Calculated properties

| compound | symmetry | system | theory | remark | result |
|---|---|---|---|---|---|
| Hf1 Te4 Ti1 | P2/m, No. 10 | - | r2SCAN | - | density of states N(E) averaged over approximately E$_F$ ± 0.4 eV 0.382 states/eV per atom |
| Au8 Ni3 | C2/m, No. 12 | - | r2SCAN | doubtful: the average over energy may be far from the value at the Fermi level itself, and can even change the other way | density of states N(E) averaged over approximately E$_F$ ± 0.4 eV 0.874 states/eV per atom |
| Nb1 Ni3 Si2 | C2/m, No. 12 | - | r2SCAN | - | density of states N(E) averaged over approximately E$_F$ ± 0.4 eV 0.610 states/eV per atom |
| Hf3 K1 O2 | Immm, No. 71 | - | r²SCAN+D3(BJ) | - | density of states N(E) averaged over approximately E$_F$ ± 0.4 eV 0.488 states/eV per atom |
| S3 Se5 Ti3 V1 | P3m1, No. 156 | uniaxially strained by +1.5% along [1$\bar{1}$00] | rev-vdW-DF2 | - | density of states N(E) averaged over approximately E$_F$ ± 0.4 eV 0.506 states/eV per atom; DOS spin polarization near E$_F$ -9.82 %; maximum local spin moment 0.716 Bohr magnetons; strain-induced change in total energy 1.607 meV atom⁻¹; tension-positive uniaxial stress 1.728 GPa |
| Ag1 C1 N1 O1 | Pm, No. 6 | 0% unlike-species pairs, Pm ordering | LDA | - | density of states N(E) averaged over approximately E$_F$ ± 0.4 eV 0.149 states/eV per atom |
| Se3 W1 | C2/m, No. 12 | - | TASK | - | density of states N(E) averaged over approximately E$_F$ ± 0.4 eV 0.481 states/eV per atom |
| Co1 Fe5 Rh2 | P4/mmm, No. 123 | - | HSE06 | - | density of states N(E) averaged over approximately E$_F$ ± 0.4 eV 0.197 states/eV per atom; DOS spin polarization near E$_F$ -3.06 %; maximum local spin moment 3.369 Bohr magnetons |
| Ti2TaMoC3 | P-1 | +1% biaxial strain in the (010) plane | rMS-RPBEl | - | density of states N(E) averaged over approximately E$_F$ ± 0.4 eV 0.423 states/eV per atom |
| CoPd7Pt | Imm2 | spins alternating (110) planes | r2SCAN | - | density of states N(E) averaged over approximately E$_F$ ± 0.4 eV 1.388 states/eV per atom; maximum local spin moment 2.409 Bohr magnetons |
| Ag1 Co3 Pt2 Sb6 | R$\bar{3}$, No. 148 | - | OFR2 | - | density of states N(E) averaged over approximately E$_F$ ± 0.4 eV 0.598 states/eV per atom |
| Al1 Ga5 N2 Sb4 | P3m1, No. 156 | - | r2SCAN | - | density of states N(E) averaged over approximately E$_F$ ± 0.4 eV 0.132 states/eV per atom |
| Hf1 In2 Pt12 Zr1 | I4/mmm, No. 139 | biaxially strained by +4.5% in the (110) plane | r²SCAN+D3(BJ)-ATM | - | density of states N(E) averaged over approximately E$_F$ ± 0.4 eV 0.444 states/eV per atom; strain-induced change in total energy 45.40 meV atom⁻¹; average in-plane stress (tensile positive) 9.383 GPa |
| Mo1 S4 Sn1 | I4$_1$md, No. 109 | - | r2SCAN | - | density of states N(E) averaged over approximately E$_F$ ± 0.4 eV 0.494 states/eV per atom |
| Al11 Ti5 | P4mm, No. 99 | uniaxially strained by +3.6% along [110] | BEEF-vdW | - | density of states N(E) averaged over approximately E$_F$ ± 0.4 eV 0.502 states/eV per atom; strain-induced change in total energy 11.62 meV atom⁻¹; tension-positive uniaxial stress 6.454 GPa |
| CrWRh10 | Cm | - | r2SCAN | - | density of states N(E) averaged over approximately E$_F$ ± 0.4 eV 1.055 states/eV per atom |